Calculated properties

Compound, Space group, System, Functional, Result, experiment
rhombohedral GePb6C6Sn, R3m, -, r2SCAN, ΔE_f 1.19 eV atom⁻¹, -
stannite Cu2HgGeS4, -, -2% uniaxial strain along [100], MVS, computed E_gap 0.91 eV, "unstrained Cu2HgGeS4 (high-temperature orthorhombic, Pmn21): band gap = 1.6 eV"
tetragonal Ag2AlGaSe4, I-4, -, HSE06, optical absorption threshold at 10 per micron 3.265 eV; optical reflectance for 589 nm light 21.38 %; real part of the complex refractive index at 589 nm 2.719; 589 nm extinction coefficient 0.061; real part of the complex refractive index at 193 nm 2.372; 193 nm extinction coefficient 1.581, -
rhombohedral CsInI3, R-3, -, vdW-DF-C09, computed E_gap 0.00 eV, -